- ferroelectric orthorhombic HfO2, H-Sc pair (H_i–Sc_Hf), charge -1, spin 1/2, about C1 symmetry, nucleus: O with 4 Hf at 2.11 to 2.27 Å, 2.7 Å from the atom with the most spin: HSE06 (remark: this charge is never the stable one; the electron may be partly the host's own) a_iso(¹⁷O) -22.8 MHz, anisotropic ¹⁷O hyperfine coupling constant b (A∥ = a + 2b) -8.09 MHz, Voronoi spin population of the atom 0.074 electrons, spin-up minus spin-down s occupation in the atom's PAW sphere 0.003 electrons, Np↑ − Np↓ in the atom's PAW sphere 0.033 electrons
- monoclinic ZrO2, Ir-on-Zr substitution (IrZr), charge 0, spin 1/2, about C1 symmetry, nucleus: O with 1 Ir at 1.98 Å and 2 Zr at 2.08 to 2.11 Å, 1.98 Å from the atom with the most spin: PBEsol on HSE06 geometries a_iso(¹⁷O) -2.18 MHz, anisotropic ¹⁷O hyperfine coupling constant b (A∥ = a + 2b) -4.76 MHz, nuclear quadrupole coupling constant of ¹⁷O -5.14 MHz, Voronoi spin population of the atom 0.026 electrons